Calculated properties

Si self-diffusion along the Σ11 (113)[1-10] symmetric tilt grain boundary in diamond-cubic Si, charge 0 by DFT (PBEsol) (remark: not checked against measurements) → Em(Si_i) along [11̄0], self-interstitial 0.34 eV, Em(Si_i) along [332̄], self-interstitial 0.51 eV